Computed values

We ran PBEsol on r2SCAN geometries on vacancy-assisted yttrium migration in titanium diboride (space group P6/mmm) (on Ti's site, paired with a vacancy of Ti) (remark: not checked against measurements; activation energies built on it missed their lab check) and found that its migration barrier within the (001) plane is 5.97 eV, its upper bound on the 3D migration barrier is 10.70 eV and its highest saddle-point energy for solute jumps, relative to the most stable solute–vacancy pair is 4.66 eV.
When the band of the N-C stretch of CH2 bonded to C and N (mixed with the N-C stretch of CH3 bonded to N; the higher in wavenumber of 2 such; one mode per cell) at the reacting site after the step O-H* + Hf(NEtMe)4 → O-Hf(NEtMe)3* + HNEtMe on OH-terminated α-cristobalite SiO₂(101) with 4.9 single Si-OH groups per nm² (1.6 nm² cell) is calculated with r2SCAN+rVV10 (remark: not checked against measurements; the product may have lower forms), the integrated IR absorption intensity per cell, polarised along the surface normal is 25 km/mol.
When a calcium atom occupying a gallium lattice site neighboring a germanium atom occupying a gallium lattice site in gallium nitride (in its lowest form at each charge) is calculated with DD-r2SCAN (remark: not checked against measurements), the minimum principal component of the elastic dipole tensor for q = 0 (positive = expansive) is 10.9 eV, the P_2 (q = 0), elastic dipole tensor eigenvalue with P_1 ≤ P_2 ≤ P_3 (positive for expansion) is 13.4 eV and the largest principal value of the elastic dipole tensor in charge state 0 (positive for lattice expansion) is 13.7 eV.
When α-In₂Se₃-type monolayer GaInSe₃ (Se-Ga-Se-In-Se, bottom to top) (the polar form is the one with its fourfold metal below, in a form with sixfold metals and the middle anion centred (AbCaB), on its own relaxed lattice) is calculated with LDA (remark: not checked against measurements), the relative energy with respect to the polar structure is 324.48 meV per 5-atom cell.
We ran HSE06 on Ge on La's site in hexagonal La2O3 (space group P-3m1) (charge 0, spin 1/2, about C3v symmetry, nucleus: O with 1 Ge at 1.93 Å and 3 La at 2.51 to 2.56 Å, 1.93 Å from the atom with the most spin, mean of 3 alike) (remark: this charge is never the stable one) and found that its oxygen-17 hyperfine interaction tensor eigenvalue closest to zero is -80.5 MHz, its intermediate-magnitude principal value of the ¹⁷O hyperfine tensor is -81.0 MHz, its largest-magnitude principal value of the ¹⁷O hyperfine tensor is -141 MHz and its core spin-polarisation contribution to A_iso(¹⁷O) is 15.8 MHz.
When polar orthorhombic (Pca21) ZrO₂ with Ba on 6.25% of the cation sites and Nb on 12.5% of the cation sites (stress-free, one quasi-random Zr26Nb4Ba2O64 cell, single domain, axis 1 the long one and 3 along the polarization as counted from fluorite) is calculated with PBEsol (remark: not checked against measurements), the e33 is -1.63 C/m2, the e31 is -2.35 C/m2, the e32 is -2.46 C/m2, the e15 is -0.34 C/m2 and the e24 is 0.69 C/m2.
When V_W near the a-Al₂O₃/1L-WSe₂ interface (3.2 Å into the monolayer WSe2 from interface 2, at a site bonded to 6 Se) is calculated with HSE06+D3(BJ) (remark: one site in one model; one charge is only metastable; includes a wider rearrangement of the stack; the carrier is trapped on other atoms nearby; not converged with the cell's size; a broken-symmetry spin state; this method missed its lab check), the frozen-geometry -3 → -4 transition level above the valence-band top of monolayer WSe₂ is 2.08 eV, the reorganization energy in the final charge state, q = -3 → -4 is 0.13 eV, the frozen-geometry -4 → -3 transition level above the valence-band top of monolayer WSe₂ is 1.76 eV, the reorganization energy in the final charge state, q = -4 → -3 is 0.19 eV and the configuration coordinate displacement ΔQ for the -3/-4 transition is 3.2 amu^½ Å.
We ran HSE06 + transition-state theory with r2SCAN prefactors on the interstitial N₂ molecule in InGaZnO₄ (amorphous, 3 K/ps cooling) (mean over sites beside voids) (remark: a learned potential made the glass; not checked against measurements; a lower hop is often missed; one hop doesn't show how mobile it is) and found that its log10 rate of the lowest-barrier N₂ diffusion hop, in s⁻¹, charge state 0, T = 100 °C is -10.3, its log10 rate of the lowest-barrier N₂ diffusion hop, in s⁻¹, charge state 0, T = 250 °C is -3.6 and its log10 rate of the lowest-barrier N₂ diffusion hop, in s⁻¹, charge state 0, T = 400 °C is 0.1.
When an O atom (bonded to 3 In and 1 Zn; to 3 In without the defect; 3.00 Å from the defect) at an O vacancy (charge +2; the missing O was bonded to 3 In and 1 Zn; nearest metals In at 2.5 Å, In at 2.6 Å, Zn at 2.7 Å, In at 2.9 Å and In at 3.4 Å) in amorphous multicomponent oxide with In, Ga and Zn cations in a mole ratio of 3:1:1 is calculated with r2SCAN (remark: such values missed their lab check; a learned potential made the glass), the electric quadrupole coupling constant C_Q of the O-17 nucleus is -4.79 MHz and the EFG asymmetry parameter η is 0.62.
We ran RPBE//rev-vdW-DF2 on the reaction Rh(hfac)(CO)2* + O* → Rh(CF3C(O)CC(CF3)O)(CO)2* + OH* on Rh(211) precovered with 5.6 O per nm² (1.78 nm² cell, hfac: hexafluoroacetylacetonate) (remark: it binds differently on the clean surface; the clean surface's cell may differ in width) and found that its E_TS(covered) − E_TS(clean), both relative to the gas phase is 2.67 eV.
When transfer of the cyclo-C(CH₂CH₂)CHCHCHCH ligand from the Ir adatom of Ir(cyclo-C(CH₂CH₂)CHCHCHCH)* to the Ir(100) surface is calculated with RPBE//rev-vdW-DF2 (remark: an adsorbate's ring lies on the surface, and has nearly left its metal; the surface itself rearranges; the barrier may be far too high, as the path may not begin at the reactant's lowest pose; only an estimate, as no saddle converged), the activation energy (E_a) relative to the adsorbed reactant state is 0.76 eV.
We ran TASK on V_As near the interface of coherently strained In₀.₅Ga₀.₅As on InP(001) (0.8 Å into the In0.5Ga0.5As from interface 1) (remark: one site in one model; the same calculation in HSE06 missed its lab check) and found that its thermodynamic charge transition level ε(+1/-1) referenced to the In₀.₅Ga₀.₅As valence band maximum is 0.51 eV.
We ran PBEsol on r2SCAN geometries on interstitial chromium diffusion in trinickel silicide (space group Pm3̄m) and found that its μ(Cr) at the transition state is 0.62 μB.
We ran HSE06 on a near-interfacial V_Si center in a HfSiO₄-on-Si(001) stack (8.6 Å into the Si from interface 1, the upper (001) face of Si against HfSiO4, at a site bonded to 4 Si) (remark: one site in one model; the defect moves or rebonds away from this site; this method missed its lab check) and found that its Fermi contact coupling of 29Si at the atom carrying the most spin, charge state -1 is -275.9 MHz.
We ran LC-ωPBE-D3(BJ)/SMD//B3LYP-D4 on the attack of HF on SiF₃-OAl(OH)₂(H₂O) (a cluster representing aluminum silicate) that breaks the Si–O bond in water (3 further explicit waters, etchant at 1 mol/L, associative path) (remark: this method missed its lab check; the change with temperature is unreliable; the metal has fewer neighbors than in many solids, so may react far more easily than its film; the metal may hold too few waters; forms with a further bridge, which can be much lower, were left out) and found that its log10(k_Eyring/s⁻¹) per bond at 80 °C with 1 mol/L etchant is 6.4.
We ran ωB97X-D3(BJ) on the product complex of the gas-phase ligand exchange Rh(acac)(cod) + SiH(CH3)3 → RhH(cod) + Si(CH3)3(OC(CH3)(CHC(CH3)(O))) (singlet; acac: acetylacetonate, cod: 1,5-cyclooctadiene) and found that its d(Rh–O) for the bond broken by the reaction is 2.92 Å, its Mayer bond order of the Rh–O bond broken in the reaction is 0.09, its d(Si–H) for the bond broken by the reaction is 3.35 Å, its Mayer bond order of the Si–H bond broken in the reaction is 0.00, its r(Rh–H) for the bond made in the reaction is 1.57 Å and its Mayer bond order of the Rh–H bond formed in the reaction is 0.83.